DFT results

[DFT (PBEsol)] Ag2CuIn [P3m1, #156]: atomic volume = 17.2 Å3/atom
[DFT (PBE)] PtNiCu6 [P4/mmm, #123] (remark: without LO-TO splitting): highest phonon wavenumber at q = 0 (without LO–TO splitting) = 241 cm^-1
[HSE06@PBE] InGa5N6 [Cm], -1.5% biaxial strain in the (001) plane: calculated lowest direct bandgap = 2.535 eV
[r2SCAN+rVV10] Au4In3Sn [Pmm2, #25], -1.2% uniaxial strain along [001]: density of states within about 0.2 eV of the Fermi energy = 0.301 states/eV per atom, applied uniaxial stress (σ > 0 for tension) = -0.759 GPa
[DFT (PBEsol)] manganese metasilicate [R3c, #161], at 2.5 GPa (remark: doubtful): directionally averaged hole effective mass (harmonic mean) = 3.082 m_e
[PBE+D3] In3GaSe4 [Cm, #8]: CBM effective mass = 0.07 m_e
[DFT (PBE)] Mo4GaTe8 [F-43m, #216], +2% biaxial strain in the (001) plane, other dimensions held: avg. NN distance r_NN = 2.664 Å, minimum first-shell distance around Mo = 2.652 Å, longest Mo–X distance (X = first-shell neighbor) = 3.096 Å
[DFT (PBEsol)] LaAs2FeO6 [R3m]: atomic volume = 16.7 Å3/atom
[MACE-MPA-0 (machine-learned potential)] Ge3SiO8 [R-3], +1.2% biaxial strain in the (0001) plane: atomic volume = 8.8 Å3/atom
[DFT (r2SCAN)] HgGaAl4Se8 [F-43m, #216] (remark: doubtful: it includes the strain energy of another functional's geometry): ΔE_f = -0.77 eV per atom
[hybrid DFT (HSE06)] BiSbSe2Cl2 [P21/m, #11]: calculated lowest direct bandgap = 2.193 eV
[DFT (PBEsol)] RhPtAl2 [P4/mmm]: ρ_calc = 10.63 g/cc, avg. NN distance r_NN = 2.607 Å, lattice parameter along the a axis = 3.091 Å, c-axis lattice parameter = 5.752 Å, mean Pt-site bond distance (CN = 8) = 2.636 Å
[DFT (LDA)] Ta3VO10 [Pm, #6], +3.6% biaxial strain in the (001) plane, other dimensions held (remark: doubtful): CBM effective mass = 3.54 m_e
[GLLB-SC] ZnSnO2 [P4mm, #99], at 6 GPa (remark: doubtful): directionally averaged hole effective mass (harmonic mean) = 0.579 m_e
[PET-MAD-S 1.6 (machine-learned potential)] cubic barium zirconate, -1.2% uniaxial strain along [111]: lowest q = 0 optical phonon frequency ν_opt (minus sign if imaginary) = 104.7 cm^-1
[MACE-MPA-0 (machine-learned potential)] Cu2GaAlSe4 [I-4, #82], -1.5% uniaxial strain along [001], other dimensions held: ΔE vs. the undeformed cell = 1.288 meV atom⁻¹, applied uniaxial stress (σ > 0 for tension) = -1.229 GPa